CdZnSSe [P3m1, #156]; MACE-MPA-0 (machine-learned potential); formation energy -0.65 eV/atom
1T-hafnium disulfide; HSE06@PBE; calculated smallest direct gap 2.794 eV